Calculations on Al1 Co2 Si2 in P-3m1, No. 164 with PET-OMat-S (machine-learned potential) yield a lowest zone-centre optic mode frequency (negative when imaginary) of 198.6 cm^-1. With r2SCAN, we obtain for Fe1 Ni2 Te4 in C2/m, No. 12 a lowest zone-centre optic mode frequency (negative when imaginary) of 59.21 cm^-1. Calculations on rutile RuO<sub>2</sub> (under biaxial strain of -0.75% in the (001) plane) with PBEsol yield a lowest zone-centre optic mode frequency (negative when imaginary) of 176.2 cm^-1. Calculations on Ag1 V3 in Cmmm, No. 65 with PBEsol yield a lowest zone-centre optic mode frequency (negative when imaginary) of 35.54 cm^-1, a dimensionless electron–phonon coupling λ<sub>el</sub>-ph of 0.852 and an electron MFP at 300 K of 2.744 nm.